Calculated properties

the asymmetric 21.8° grain boundary (1 -5 3)/(1 -17 5) (Σ21) in L12 Al3Sc
functional: r2SCAN meta-GGA
area-normalized excess volume: 0.36 Å
shortest Al–Al interatomic distance: 2.49 Å
shortest Al–Sc interatomic distance: 2.70 Å
shortest Sc–Sc interatomic distance: 3.11 Å